{"formula": "heavily selenium-doped In₂O₃ (Ia-3) with 4.17% oxygen-site substitution (1.9×10²¹ cm⁻³)", "case": "neutral dopants arranged periodically, cell fixed to the undoped r2SCAN cell", "xc": "DFT-r2SCAN", "remark": "not checked against measurements", "average linear lattice strain if the cell were allowed to relax [%]": 1.194, "dopant-induced linear strain normalized to dopant density [Å^3]": 6.26, "computed ΔE_g from dopant-induced strain only [eV]": -0.203}
{"formula": "3C-SiC (F-43m) with Be on 1.56% of the Si sites (7.6×10²⁰ cm⁻³)", "case": "periodic array of neutral dopants, at the undoped r2SCAN lattice, site symmetry 3m", "xc": "DFT-r2SCAN", "remark": "not checked against measurements; another form is close in energy, and other methods may prefer it", "average linear lattice strain if the cell were allowed to relax [%]": -0.008, "dopant-induced linear strain normalized to dopant density [Å^3]": -0.10, "computed ΔE_g from dopant-induced strain only [eV]": 0.000}
{"formula": "Cl-substituted GaN (P63mc, N-site dopant fraction 2.78%, dopant concentration 1.2×10²¹ cm⁻³)", "case": "neutral dopants arranged periodically, cell fixed to the undoped r2SCAN cell", "xc": "DFT-r2SCAN", "remark": "not checked against measurements", "average linear lattice strain if the cell were allowed to relax [%]": 0.936, "fractional change in the c lattice constant if the supercell were relaxed [%]": 1.138, "eigenstrain perpendicular to the c axis [%]": 0.836, "dopant-induced linear strain normalized to dopant density [Å^3]": 7.67, "computed ΔE_g from dopant-induced strain only [eV]": -0.198}
{"formula": "CdTe (space group F-43m) doped with 4.5×10²⁰ cm⁻³ N occupying 3.12% of the Te sublattice", "case": "periodic impurities in the neutral charge state, lattice vectors from r2SCAN+rVV10 before doping", "xc": "DFT-r2SCAN", "remark": "not checked against measurements", "average linear lattice strain if the cell were allowed to relax [%]": -0.788, "dopant-induced linear strain normalized to dopant density [Å^3]": -17.46, "computed ΔE_g from dopant-induced strain only [eV]": 0.077}
{"formula": "ZnSe (F-43m) with I on 1.56% of the Se sites (3.4×10²⁰ cm⁻³)", "case": "periodic array of neutral dopants, at the undoped r2SCAN lattice", "xc": "DFT-r2SCAN", "remark": "not checked against measurements", "average linear lattice strain if the cell were allowed to relax [%]": 0.315, "dopant-induced linear strain normalized to dopant density [Å^3]": 9.16, "computed ΔE_g from dopant-induced strain only [eV]": -0.041}
{"formula": "2H-MoSe2 (P63/mmc) with S on 6.25% of the Se sites (2.0×10²¹ cm⁻³)", "case": "bulk layered crystal, periodic array of neutral dopants, at the undoped r2SCAN+rVV10 lattice", "xc": "r2SCAN+rVV10", "remark": "not checked against measurements", "average linear lattice strain if the cell were allowed to relax [%]": -0.244, "fractional change in the c lattice constant if the supercell were relaxed [%]": -0.191, "eigenstrain perpendicular to the c axis [%]": -0.270, "dopant-induced linear strain normalized to dopant density [Å^3]": -1.21, "computed ΔE_g from dopant-induced strain only [eV]": -0.005}
{"formula": "AlP (space group F-43m) doped with 7.6×10²⁰ cm⁻³ C occupying 3.12% of the Al sublattice", "case": "neutral dopants arranged periodically, cell fixed to the undoped r2SCAN cell", "xc": "DFT-r2SCAN", "remark": "not checked against measurements", "average linear lattice strain if the cell were allowed to relax [%]": -0.581, "dopant-induced linear strain normalized to dopant density [Å^3]": -7.64, "computed ΔE_g from dopant-induced strain only [eV]": -0.031}
{"formula": "GaP:Cd (F-43m, [Cd] = 1.5×10²¹ cm⁻³, 6.25% of the Ga sublattice)", "case": "neutral dopants arranged periodically, cell fixed to the undoped r2SCAN cell", "xc": "DFT-r2SCAN", "remark": "not checked against measurements", "average linear lattice strain if the cell were allowed to relax [%]": 0.432, "dopant-induced linear strain normalized to dopant density [Å^3]": 2.80, "computed ΔE_g from dopant-induced strain only [eV]": 0.022}
{"formula": "W-substituted R3m InGaZnO₄ (Zn-site fraction 6.25%, dopant density 7.7×10²⁰ cm⁻³)", "case": "Ga and Zn segregated into different layers, q = 0 dopants in a periodic supercell, cell fixed at the host r2SCAN lattice, dopant site 3m", "xc": "DFT-r2SCAN", "remark": "not checked against measurements", "average linear lattice strain if the cell were allowed to relax [%]": 0.363, "fractional change in the c lattice constant if the supercell were relaxed [%]": 0.473, "eigenstrain perpendicular to the c axis [%]": 0.308, "dopant-induced linear strain normalized to dopant density [Å^3]": 4.73, "computed ΔE_g from dopant-induced strain only [eV]": -0.045}
{"formula": "MgZnO₂ (Pmc2₁) with 6.25% Si substitution for Zn (1.3×10²¹ cm⁻³)", "case": "ordered alloy host at its undoped r2SCAN lattice constants, with a periodic neutral impurity array", "xc": "DFT-r2SCAN", "remark": "not checked against measurements", "average linear lattice strain if the cell were allowed to relax [%]": 0.243, "linear strain along a after variable-cell relaxation [%]": 0.331, "relaxed-cell strain along b [%]": 0.008, "fractional change in the c lattice constant if the supercell were relaxed [%]": 0.389, "dopant-induced linear strain normalized to dopant density [Å^3]": 1.83, "computed ΔE_g from dopant-induced strain only [eV]": -0.022}
{"formula": "InAs (space group F-43m) doped with 5.6×10²⁰ cm⁻³ Sb occupying 3.12% of the As sublattice", "case": "periodic impurities in the neutral charge state, lattice vectors from r2SCAN+rVV10 before doping", "xc": "DFT-r2SCAN", "remark": "not checked against measurements", "average linear lattice strain if the cell were allowed to relax [%]": 0.223, "dopant-induced linear strain normalized to dopant density [Å^3]": 4.01, "computed ΔE_g from dopant-induced strain only [eV]": -0.037}
{"formula": "GaP (F-43m) with Be on 6.25% of the Ga sites (1.5×10²¹ cm⁻³)", "case": "periodic array of neutral dopants, at the undoped r2SCAN lattice", "xc": "DFT-r2SCAN", "remark": "not checked against measurements", "average linear lattice strain if the cell were allowed to relax [%]": -0.574, "dopant-induced linear strain normalized to dopant density [Å^3]": -3.72, "computed ΔE_g from dopant-induced strain only [eV]": -0.029}
{"formula": "anatase TiO₂ (I41/amd) doped with Sb on 6.25% of the Ti sites (1.8×10²¹ cm⁻³)", "case": "neutral dopants arranged periodically, cell fixed to the undoped r2SCAN cell", "xc": "DFT-r2SCAN", "remark": "not checked against measurements", "average linear lattice strain if the cell were allowed to relax [%]": 0.346, "fractional change in the c lattice constant if the supercell were relaxed [%]": -0.022, "eigenstrain perpendicular to the c axis [%]": 0.530, "dopant-induced linear strain normalized to dopant density [Å^3]": 1.89, "computed ΔE_g from dopant-induced strain only [eV]": -0.035}
{"formula": "AlAs (space group F-43m) doped with 6.8×10²⁰ cm⁻³ Ge occupying 3.12% of the As sublattice", "case": "neutral dopants arranged periodically, cell fixed to the undoped r2SCAN cell", "xc": "DFT-r2SCAN", "remark": "not checked against measurements", "average linear lattice strain if the cell were allowed to relax [%]": 0.068, "dopant-induced linear strain normalized to dopant density [Å^3]": 1.00, "computed ΔE_g from dopant-induced strain only [eV]": 0.003}